Computed values

Formula  Space group  Case  Theory  Result
ordered Sn$_{0.5}$Ge$_{0.5}$InP$_2$  Fmm2, orthorhombic  (001)-plane biaxial strain: -1.5%  mBEEF  density of states N(E) averaged over approximately E$_F$ ± 0.2 eV 0.106 states/eV per atom
Ru$_4$CoNi$_3$  Imm2, orthorhombic  -  BEEF-vdW  density of states N(E) averaged over approximately E$_F$ ± 0.2 eV 1.159 states/eV per atom; electron spin polarization in an energy window around E$_F$ -3.08 %; largest local spin magnetic moment μ$_{spin}$ 1.100 Bohr magnetons
MnNi$_5$Al$_4$  P4/mmm, tetragonal  -  mBEEF  density of states N(E) averaged over approximately E$_F$ ± 0.2 eV 0.437 states/eV per atom; electron spin polarization in an energy window around E$_F$ -15.37 %; largest local spin magnetic moment μ$_{spin}$ 3.799 Bohr magnetons
ScPtAuCu  Pmmm, orthorhombic  -  MS1  density of states N(E) averaged over approximately E$_F$ ± 0.2 eV 0.499 states/eV per atom; mean carrier speed at the Fermi energy 4.861 10⁵ m/s
Ta2PtSi2  Immm  -  hybrid DFT (HSE06)  density of states N(E) averaged over approximately E$_F$ ± 0.2 eV 0.232 states/eV per atom
NaFeP  P4/nmm  at 3 GPa  DFT (PBEsol)  density of states N(E) averaged over approximately E$_F$ ± 0.2 eV 0.432 states/eV per atom
AsSO  I4/mmm, tetragonal  -  DFT (PBEsol)  density of states N(E) averaged over approximately E$_F$ ± 0.2 eV 0.097 states/eV per atom
YbScRh$_2$Te$_2$  P-4m2, tetragonal  -  r2SCAN-L  density of states N(E) averaged over approximately E$_F$ ± 0.2 eV 0.573 states/eV per atom
Ru$_3$Co$_2$  I4/mmm, tetragonal  +1.2% axial strain in the [001] direction  DFT-LDA  density of states N(E) averaged over approximately E$_F$ ± 0.2 eV 1.273 states/eV per atom; electron spin polarization in an energy window around E$_F$ -8.18 %; largest local spin magnetic moment μ$_{spin}$ 0.971 Bohr magnetons; MCA energy (positive for easy-axis anisotropy) -0.016 meV per atom; K$_{MCA}$ (> 0 for an easy axis) -0.208 MJ/m³; orbital part of the moment on the most strongly magnetic element 0.042 Bohr magnetons
Ti3Co2NiSi3  Cm  -0.75% biaxial strain in the (001) plane  DFT (PBEsol)  density of states N(E) averaged over approximately E$_F$ ± 0.2 eV 0.544 states/eV per atom; energy difference ΔE with respect to the unstrained lattice 1.125 meV per atom; half-trace of the in-plane stress tensor (compression negative) -1.732 GPa
Y$_3$MnAl$_3$Pb$_2$  P-62m, hexagonal  -  PBEsol+SOC  density of states N(E) averaged over approximately E$_F$ ± 0.2 eV 0.695 states/eV per atom; largest local spin magnetic moment μ$_{spin}$ 2.085 Bohr magnetons; maximum absolute local orbital moment 0.044 Bohr magnetons
ordered Ga$_{0.5}$In$_{1.5}$NSb  Pm, monoclinic  -  OFR2  density of states N(E) averaged over approximately E$_F$ ± 0.2 eV 0.278 states/eV per atom